We ran MN15 on YOCl in Pmmn, #59 and found that its calculated band gap is 7.9 eV. When Zn2SbV3O8 in R-3m, #166 is calculated with rev-vdW-DF2 (remark: not the ground state), the calculated band gap is 0.0 eV. We ran DSH on NaCl3 in R-3m (-1% uniaxial strain along [1-100]) and found that its calculated band gap is 5.3 eV. We ran SOGGA on ordered ZrS0.5Se1.25Te0.25 in P3m1, #156 (-1% (0001) biaxial strain) and found that its calculated band gap is 0.0 eV.